compound	symmetry	measured	theory	result
monoclinic LiOH·H2O	C2/m	density = 1.51 g/cm³ (monoclinic)	r2SCAN+rVV10	ρ 1.59 g cm⁻³; energy relative to the most stable decomposition products -23 meV per atom; cohesive energy of the solid 3.78 eV/atom
triclinic manganese oxide Mn7O12	P-1	-	r²SCAN	ρ 4.76 g cm⁻³; energy relative to the most stable decomposition products 21 meV per atom; cohesive energy of the solid 5.01 eV/atom
orthorhombic lithium iron oxide Li2FeO3	Cmc21	-	r²SCAN	ρ 3.12 g cm⁻³; cohesive energy of the solid 4.50 eV/atom
Mg7Bi	P-6m2	-	r2SCAN+rVV10	ρ 3.39 g cm⁻³; energy relative to the most stable decomposition products 61 meV per atom; cohesive energy of the solid 1.94 eV/atom; N(E_F) 0.38 per eV per atom
Th2N2Se	P-3m1	density = 9.43 g/cm³ (Ce2O2S type, X-ray density, X-ray diffraction)	r²SCAN	ρ 9.32 g cm⁻³; energy relative to the most stable decomposition products -309 meV per atom; cohesive energy of the solid 7.00 eV/atom
tetragonal lithium platinum hydride Li5Pt2H10	P4/m	-	r²SCAN	ρ 4.43 g cm⁻³; cohesive energy of the solid 2.84 eV/atom; N(E_F) 0.125 per eV per atom
Cd3MnSe4	P-43m	-	r²SCAN	ρ 5.27 g cm⁻³; energy relative to the most stable decomposition products 6 meV per atom; cohesive energy of the solid 2.87 eV/atom
monoclinic Ni1 P1 S1	P2/c	-	r²SCAN	ρ 4.33 g cm⁻³; energy relative to the most stable decomposition products 31 meV per atom; cohesive energy of the solid 4.09 eV/atom
trigonal sodium palladium hydride NaPd2H2	P-3m1	-	PBEsol	ρ 7.26 g cm⁻³; N(E_F) 0.21 per eV per atom
LiRu4ZnP4	P4/mmm	-	r²SCAN	ρ 6.86 g cm⁻³; cohesive energy of the solid 4.78 eV/atom; N(E_F) 0.482 per eV per atom
hexagonal cerium cobalt boride CeCo3B2	P6/mmm	-	PBE	ρ 8.48 g cm⁻³; energy relative to the most stable decomposition products -31 meV per atom; cohesive energy of the solid 5.81 eV/atom; N(E_F) 0.48 per eV per atom
monoclinic Cd1 Cl1 O2 Sb1	P21/c	-	r²SCAN	ρ 5.43 g cm⁻³; energy relative to the most stable decomposition products -6 meV per atom; cohesive energy of the solid 3.51 eV/atom
cubic Ba-Pt compound BaPt	Fm-3m	-	PBE	ρ 8.31 g cm⁻³; energy relative to the most stable decomposition products 148 meV per atom; cohesive energy of the solid 4.36 eV/atom
YRhAl4	Cmcm	-	PBE	ρ 4.54 g cm⁻³; energy relative to the most stable decomposition products 73 meV per atom; cohesive energy of the solid 4.61 eV/atom; N(E_F) 0.31 per eV per atom
rhombohedral C1 Li2 N2 Ta2	R-3m	-	r²SCAN	ρ 10.08 g cm⁻³; energy relative to the most stable decomposition products 45 meV per atom; cohesive energy of the solid 6.14 eV/atom; N(E_F) 0.16 per eV per atom
tetragonal Nb-Ga-Sn compound Nb5GaSn2	I4/mcm	-	r²SCAN	ρ 8.73 g cm⁻³; energy relative to the most stable decomposition products -20 meV per atom; cohesive energy of the solid 5.50 eV/atom; N(E_F) 0.55 per eV per atom